Computed values

Cu3TaTe4 (copper tantalum telluride) [P-43m] / DD-r²SCANH with spin-orbit coupling / excess of the smallest direct bandgap over the fundamental bandgap at the DD-r2SCANH level 0.63 eV
ordered KBr0.5Cl2.5 [P2_1/c] / DD-r²SCANH with spin-orbit coupling / excess of the smallest direct bandgap over the fundamental bandgap at the DD-r2SCANH level 0.07 eV
RbS3 [C2] / DD-r²SCANH with spin-orbit coupling / excess of the smallest direct bandgap over the fundamental bandgap at the DD-r2SCANH level 0.07 eV
Tl2SeO3 [P-3] / DD-r²SCANH with spin-orbit coupling / excess of the smallest direct bandgap over the fundamental bandgap at the DD-r2SCANH level 0.20 eV
Ca2IClF2 [P4mm] / DD-r²SCANH with spin-orbit coupling / excess of the smallest direct bandgap over the fundamental bandgap at the DD-r2SCANH level 0.00 eV
LiVO3 (lithium metavanadate) [R3c] / DD-r²SCANH / excess of the smallest direct bandgap over the fundamental bandgap at the DD-r2SCANH level 0.31 eV
I6Li2Se [C2/m] / DD-r²SCANH with spin-orbit coupling / excess of the smallest direct bandgap over the fundamental bandgap at the DD-r2SCANH level 0.00 eV
PbSe3Sr2 [I4/mmm] / DD-r²SCANH with spin-orbit coupling / excess of the smallest direct bandgap over the fundamental bandgap at the DD-r2SCANH level 0.00 eV
F7HfY [P2_1] / DD-r²SCANH with spin-orbit coupling / excess of the smallest direct bandgap over the fundamental bandgap at the DD-r2SCANH level 0.02 eV
S2SeSn3 [Pnma] / DD-r²SCANH with spin-orbit coupling / excess of the smallest direct bandgap over the fundamental bandgap at the DD-r2SCANH level 0.23 eV
Ca2GaTaO6 [P21/c] / DD-r²SCANH with spin-orbit coupling / excess of the smallest direct bandgap over the fundamental bandgap at the DD-r2SCANH level 0.09 eV
2H-CuAlO2 [P63/mmc] / DD-r²SCANH with spin-orbit coupling / excess of the smallest direct bandgap over the fundamental bandgap at the DD-r2SCANH level 0.44 eV
Cs2S3Sn [Cmcm] / DD-r²SCANH with spin-orbit coupling / excess of the smallest direct bandgap over the fundamental bandgap at the DD-r2SCANH level 0.01 eV
Ag2ZnCl4 [I-42m] / DD-r²SCANH with spin-orbit coupling / excess of the smallest direct bandgap over the fundamental bandgap at the DD-r2SCANH level 0.00 eV
O8PbRaW2 [I-4] / DD-r²SCANH with spin-orbit coupling / excess of the smallest direct bandgap over the fundamental bandgap at the DD-r2SCANH level 0.26 eV
KNO2W [P4mm] / DD-r²SCANH with spin-orbit coupling / excess of the smallest direct bandgap over the fundamental bandgap at the DD-r2SCANH level 0.18 eV